DFT results

According to r²SCAN+rVV10, the reaction O-B(OMe)2* + H2O → O-B(OH)(OMe)* + MeOH (co-reactant's ligand exchange; following O-H* + B(OMe)3 → O-B(OMe)2* + MeOH; the grafted B is bonded to one O of the surface) on α-cristobalite SiO₂(101) slab with 4.9 single Si–OH groups per square nanometer of surface (A_cell = 1.63 nm²) has a post-reaction HOMO level of the slab relative to E_vac (any gaseous by-product removed) of -7.75 eV, an E_LUMO of the reacted slab vs. vacuum (any gas-phase product removed) of -1.64 eV and a μ_after − μ_before for the surface in this step (per cell, outward component, without any gaseous product) of -0.33 e Å. At the r²SCAN+rVV10 level, the etch step (*Ge)(*GeH)GeCl2 + HCl(g) → (*GeH)GeCl3 + *GeH (HCl breaking the Ge-Ge back bond; once the site has reacted with 1 HCl) on Ge(110):H (1 H per top Ge) (A_cell = 1.36 nm²) (remark: its k-points omit Γ, so the gap may be too wide) shows a highest occupied orbital energy of the initial slab on the absolute vacuum scale of -5.36 eV and a pre-reaction lowest unoccupied energy level of the slab with respect to vacuum of -3.64 eV. According to r²SCAN+rVV10, the etch step (*N)SiF3 + HF(g) + NH3(g) → *NH + NH3(g) + SiF4(g) (HF breaking the last Si-N back bond, with NH3 as the proton's relay; once the site has reacted with 2 HF) on amorphous Si₃N₄ surface terminated with 4.3 NH₂ and 4.3 NH per nm² (Si center with bond distances of 1.57, 1.58 and 1.59 Å to F and 1.68 Å to N before reaction, 1.68 Å bond cleaved, 1.16 nm² simulation cell) (remark: its edge-sharing tetrahedra may be unusually reactive; one patch of a glass that a learned potential made; one site of one small amorphous model; the reference surface relaxed to a lower form; the surface is metastable, as it has a lower form) has an E_HOMO of the reacted slab (E_vac = 0, any gas product removed) of -4.79 eV, an E_LUMO − E_vac of the slab (after the step, any gaseous product desorbed) of -0.76 eV and an outward dipole difference per cell, μ_final − μ_initial, between the surfaces after and before the step, with any gaseous product desorbed of 0.19 e Å. At the r²SCAN+rVV10 level, the etch step (*Si)(*SiF)2SiF + H2O(g) → (*Si)(*SiF)2Si(OH) + HF(g) (H2O replacing F) on Si(110):F (1 F per top Si) (A_cell = 1.25 nm²) (remark: its k-points omit Γ, so the gap may be too wide) shows a highest occupied orbital energy of the initial slab on the absolute vacuum scale of -7.01 eV, a pre-reaction lowest unoccupied energy level of the slab with respect to vacuum of -5.02 eV and an E_HOMO of the reacted slab (E_vac = 0, any gas product removed) of -6.88 eV.